According to r²SCAN, rutile GeO₂ (P42/mnm) containing 7.5×10²⁰ cm⁻³ substitutional Sb on Ge sites (2.08% site fraction) (periodic array of neutral dopants, at the undoped r2SCAN lattice) (remark: the same calculation in HSE06 missed its lab check) has a [m_opt(SOC) − m_opt(no SOC)]/m_opt(no SOC) for the rigid-band pristine host with the same number of electrons of 0.0 %.